| formula | space group | method | calculated electronic band gap [eV] |
|---|---|---|---|
| IrNiMoHg | I4/mmm | DFT-HSE06 | 0.00 |